Calculations on IrRh2Sn (I4/mmm) with PBEsol yield a volume of 15.0 Å³ per atom.

With PBEsol, we obtain for AlGa3P2As2 (Cm) a formation energy of -0.38 eV per atom.

With PBE, we obtain for the (100) surface of calcium manganese sulfide CaMn5S6 (C2/m) (11.1 Å film) (remark: not the ground state) a calculated band gap of 0.00 eV.

Calculations on BaSr3Hg2Bi4 intermetallic (Cm) with PBEsol yield a mean distance from Ba to its 8 nearest neighbours of 3.526 Å and a mean distance from Sr to its 8 nearest neighbours of 3.485 Å.

With SevenNet-0 (machine-learned potential), we obtain for AlGa3P3As (11-20) (R3m) (5.8 Å film) a surface energy of 0.70 J/m².

Calculations on the (100) surface of palladium gallium antimonide Pd2GaSb (Pmn21) (3.7 Å film) with r²SCAN (remark: doubtful: it includes the strain energy of another functional's geometry) yield a surface energy of 0.94 J/m².

Calculations on WRuN (P4/nmm) with PBE yield a volume of 11.7 Å³ per atom.

With PBEsol, we obtain for silver diphosphide (P21/c) a formation energy of -0.04 eV per atom. When it is measured, the formation enthalpy is -44.8 kJ/mol (298 K, relative to white phosphorus).

With PBE+D3(BJ), we obtain for a 2D sheet of tantalum bromide Ta3Br8 (P-3m1) (2 layers) a density of states within about 0.2 eV of the Fermi level of 0.478 states/eV per atom.

Calculations on a 2D sheet of BiSbS3 (R3m) (3 layers) with r2SCAN+rVV10 (remark: doubtful) yield an ionization energy of 5.79 eV.

With PBEsol+D3, we obtain for a neutral Te interstitial (Te_i) in zinc telluride (I-4m2) (under +1.2% of biaxial strain in the (001) plane, 32-atom cell, Te-rich) (remark: doubtful: it includes the strain energy of another functional's geometry) a formation energy of 1.88 eV.

With rev-vdW-DF2, we obtain for Sb substituting for Sn in SnSiGe2 (P-4m2) (12.5% Sb) a calculated gap between filled and empty levels of 0.000 eV.